formula  symmetry  case  functional  result
1T-HfSe2  -  H_i, in the growth regime where the defect forms most readily  r2SCAN+rVV10 with HSE06 band edges  ΔH_f (E_F = E_VBM + E_g/2) 1.47 eV
ordered In0.5Ga0.5As  P-4m2, no. 115  chlorine hopping between interstitial positions, ordered zinc-blende, charge state +1  r²SCAN  migration energy barrier E_m parallel to the (0 0 1) plane 1.19 eV; three-dimensional diffusion barrier (upper limit) 1.46 eV